First-principles data

1. tetragonal CaTiIr$_2$Ge (I-4m2, #119): DFT (LDA) mean density of states in a window of roughly ±0.4 eV centred on E$_F$ 0.700 states/eV per atom